First-principles data

amorphous SiO$_2$ surface bearing 4.1 OH groups per nm², reaction [C4H7O2]* + Ru(tmm)(CO)3 → [C4H7O2]Ru(tmm)(CO)2* + CO (Ru(tmm)(CO)3 = tricarbonyl(trimethylenemethane)ruthenium) at a full inhibitor layer of butanoic acid (bound by nPrCOOH + OH* → C4H7O2* + H2O; 3.4 per nm²), 1.45 nm² cell / r2SCAN+rVV10 (remark: an unconfirmed saddle; one patch of a glass that a learned potential made; the slab has a lower form) / d(Ru–O) of the reacting pair at the TS 2.63 angstrom / d(Ru–C) of the reacting pair at the TS 2.80 angstrom